DFT results

r2SCAN gives the Nb3GaC2(10-12) surface [P63/mmc] an E_surf of 2.30 J/m².
Experimentally, Ga (Cmce) has a mean surface energy of 0.77 J/m² (293 K). PBEsol gives the fcc Ga(111) surface an E_surf of 0.54 J/m².
r²SCAN+rVV10 gives the Sr2CeO4(111) surface [Pbam] an E_surf of 1.07 J/m².
r²SCAN+rVV10 gives the Sc3N2S(10-12) surface [P-3m1] an E_surf of 1.25 J/m².